interstitial C at the (8 -9 1 5)/(4 -3 -1 -15) asymmetric grain boundary (86°) of hcp Ru, MLIP stability rank 35/84 (rank 1 most stable), solute coverage 0.97 atoms/nm² | DFT (PBEsol) (remark: not checked against measurements) | segregation energy E<sub>seg</sub>, referenced to the lowest-energy site in bulk Ru (negative means segregation is favorable): -0.62 eV